Computed values

Compound; System; Method; Remark; E_m(Zr_Cu–V_Cu) along [-101] [eV]; E_m(Zr_Cu–V_Cu) along [1-21] [eV]
Zr diffusion along the coincidence interface of Cu(111) with Al-terminated α-Al2O3(0001); matched at 13:4 surface cells, rotated by 13.9°, Al2O3 strained by -4.2% and -4.2%; DFT (PBEsol); "the same calculation in r2SCAN missed its lab check; an idealized interface; the cell's two interfaces act on each other across the thin layer"; 2.96; 2.96